{"formula": "HfAu5Zn4", "sg": "#123", "case": "(110) face, 6.6 Å thick", "xc": "SevenNet-l3i5 (machine-learned potential)", "surface energy γ [J/m²]": 0.80}
{"formula": "Ru3CuAl2", "sg": "P-3m1", "case": "(10-10) surface, 3.6 Å film", "xc": "DFT (r2SCAN)", "surface energy γ [J/m²]": 2.55}
{"formula": "chalcopyrite CuBSe2", "case": "(110) face, 3.7 Å thick", "xc": "r2SCAN+D3(BJ)-ATM", "surface energy γ [J/m²]": 0.34}
{"formula": "NiWP2", "sg": "#194", "case": "(10-10) face, 5.7 Å thick", "xc": "DFT (r2SCAN)", "surface energy γ [J/m²]": 1.88}